GaTa4Se9 (P3m1), (0001) surface | r²SCAN+rVV10 | γ_surf: 0.10 J/m^2
Zr4ON(112) slab (#109) | r2SCAN | γ_surf: 1.97 J/m^2
Cu3Al2W2O12 (Pn-3), (201) surface | r²SCAN+U (remark: perhaps lowered by a distortion) | γ_surf: 1.61 J/m^2
Ti3SnO (Pm-3m), (310) surface | r²SCAN+rVV10 | γ_surf: 1.65 J/m^2
Cu3Ti3O8(0001) slab (#166) | r2SCAN | γ_surf: 0.34 J/m^2
LiTlBaMgCrO4(PO4)2(0001) slab (#147), spin-restricted | r²SCAN+rVV10 | γ_surf: 0.20 J/m^2
Be2TeSe(010) slab (#26) | r²SCAN+rVV10 | γ_surf: 0.56 J/m^2
Ba9Sn4O17 (I-4), (110) surface, another cut | r2SCAN (remark: may be polar) | γ_surf: 0.91 J/m^2